Computed values

SevenNet-0 (machine-learned potential) run on AlPSe4 [I222] (remark: doubtful: it includes the strain energy of another functional's geometry) finished: E_f = -0.40 eV atom⁻¹
PET-OMat-S (machine-learned potential) run on tetrataenite (FeNi), -3% [110] uniaxial strain finished: wavenumber of the lowest-lying optical phonon at the Brillouin zone centre (negative if imaginary) = 192.2 cm-1
r2SCAN run on Sr2HfMnO6 [Fm-3m] finished: total magnetic moment per atom = 0.00 Bohr magnetons per atom
r2SCAN run on delta-Al3Ni2 [P-3m1], +1.6% uniaxial strain along [0001] finished: calculated E_gap = 0.00 eV
PBE run on TiSn3S8 [R-3m], on the lattice of ZrSn3S8 (remark: without LO-TO splitting) finished: maximum zone-center phonon frequency (no LO-TO splitting) = 307 cm-1
GW (G0W0@PBE) run on K2AgCl3 [P-3m1] finished: calculated minimum direct band gap = 4.896 eV
LDA run on Zn4SbB3O10 [Cm], +2% [100] uniaxial strain finished: calculated E_gap = 2.25 eV
PBE run on Li2SrTaNbS7 [Cmmm] finished: volume per atom = 20.6 Å3/atom
PBEsol run on γ-LiAlO2 finished: hole eff. mass (directional harmonic avg.) = 2.507 mₑ
PBEsol run on Ge2C [P3m1], under an applied pressure of 2 GPa finished: unit-cell parameter a = 3.207 Å, cell length c = 19.69 Å, mass per unit volume = 5.954 g/cm³, shortest Ge–neighbor distance in the first coordination shell = 1.967 Å, volumetric strain = -2.042 %
revPBE run on cubic ZrOS finished: calculated minimum direct band gap = 3.144 eV
PBE run on ordered Sn0.5Ge1.5SiN4 [Pm], -1.5% [100] uniaxial strain finished: electron effective mass m* = 0.30 mₑ
GFN1-xTB (tight binding) run on Si4Ge3C [P-43m], -1.5% [111] uniaxial strain finished: volume per atom = 19.3 Å3/atom
PBE run on Al6P5As [Pm] (remark: doubtful: it includes the strain energy of another functional's geometry) finished: E_f = -0.60 eV atom⁻¹
PET-OMat-S (machine-learned potential) run on MnCu7Sb4 [Amm2] finished: E_f = 0.01 eV atom⁻¹
PBE0 run on YSc2InN4 [I4/mmm] finished: calculated E_gap = 2.30 eV